{"formula": "Hf2SbSe2", "sg": "#166", "xc": "r2SCAN+rVV10", "shear modulus of elasticity [GPa]": 24.4, "elastic modulus [GPa]": 61.7, "Poisson's ratio": 0.26, "D_calc [g/cm3]": 8.48, "bulk modulus under hydrostatic loading [GPa]": 40.1, "universal elastic anisotropy index": 2.0}
{"formula": "Y3CmS6", "sg": "#11", "xc": "r²SCAN", "minimum yttrium–sulfur bond distance d_min [Å]": 2.66, "shortest Cm–S bond length [Å]": 2.86}
{"formula": "Zr5Pb3Sb", "sg": "#193", "xc": "r²SCAN", "computed band gap with SOC [eV]": 0.00}
{"formula": "MgSnTeO6", "sg": "#150", "xc": "r2SCAN shifted to the HSE06 gap", "direct absorption edge (α = 1 μm⁻¹) [eV]": 4.38, "computed absorption threshold measured from the band-gap energy [eV]": 0.31, "direct absorption edge (α = 10 μm⁻¹) [eV]": 5.35, "coefficient of direct absorption for 589 nm light [per μm]": 0.00, "ideal PCE at 0.5 μm absorber thickness (direct transitions only) [%]": 0.0}
{"formula": "C4H12Cl2FeO4", "sg": "#14", "xc": "r2SCAN+rVV10", "C46 [GPa]": -3.8}
{"formula": "YPd4Ag", "sg": "F-43m", "xc": "r²SCAN", "Y-4d N(EF) per eV per Y atom": 0.93, "Pd-4d N(EF) per eV per Pd atom": 0.64, "Ag-4d N(EF) per eV per Ag atom": 0.034}
{"formula": "SmNiB4", "sg": "#139", "xc": "r²SCAN", "C11 [GPa]": 391, "C12 [GPa]": 111, "C13 [GPa]": 65.7, "C33 [GPa]": 485, "C44 [GPa]": 136, "C66 [GPa]": 159}
{"formula": "rock-salt LiI", "xc": "r2SCAN+rVV10", "minimum lithium–iodine bond distance d_min [Å]": 2.98}
{"formula": "La2PdZn4Si3", "sg": "#115", "xc": "r²SCAN", "DOS at EF [per eV per atom]": 0.36}
{"formula": "Ag6SnSb", "sg": "#25", "xc": "r²SCAN", "DOS at EF [per eV per atom]": 0.22}
{"formula": "ordered Ba0.5Ca0.5Au5", "sg": "#47", "xc": "r²SCAN", "worst-axis ρ0λ [×10⁻¹⁶ Ω m²]": 23.5}
{"formula": "CoGa2Al6", "sg": "#71", "xc": "r²SCAN", "bulk elastic modulus [GPa]": 90}